When P10 Si7 Sr1 (P1) is calculated with DFT (r2SCAN), the formation energy per atom is -0.34 eV atom⁻¹.
We ran r²SCAN+D4 on Ge1 I1 Sb1 (R-3m) and found that its formation energy per atom is -0.05 eV atom⁻¹.
We ran r²SCAN+rVV10 on Al4 Ba1 In2 Se8 (P422) and found that its formation energy per atom is -1.15 eV atom⁻¹.
We ran DFT (r2SCAN) on Bi15 Ni26 S16 (Pm) and found that its formation energy per atom is -0.28 eV atom⁻¹.
When O1 Pb1 (P4/nmm) is calculated with DFT (r2SCAN), the formation energy per atom is -1.24 eV atom⁻¹. As measured, it has a formation enthalpy of -219 kJ/mol (litharge, 298 K).
We ran DFT (r2SCAN) on C1 In1 Mn3 (Pm-3m) and found that its formation energy per atom is -0.11 eV atom⁻¹.
We ran HSE06+D3 on N2H8ThW6S20Br14 (P-1) and found that its formation energy per atom is -0.57 eV atom⁻¹.
When Cu15 O64 Sr40 Y1 (I-4m2) is calculated with r²SCAN+U, the formation energy per atom is -2.34 eV atom⁻¹.
When Ba2 Pt1 (P-3m1) is calculated with r²SCAN+rVV10, the formation energy per atom is -0.67 eV atom⁻¹.
When Al2 Mn1 Sc1 Si1 Zr1 (Cmc2_1) is calculated with DFT (r2SCAN), the formation energy per atom is -0.56 eV atom⁻¹.
When N4 Si2 W1 (P6_3/mmc) is calculated with hybrid DFT (HSE06), the formation energy per atom is -1.01 eV atom⁻¹.
We ran DFT (r2SCAN) on Al1 N40 Ti36 (P4) and found that its formation energy per atom is -1.88 eV atom⁻¹.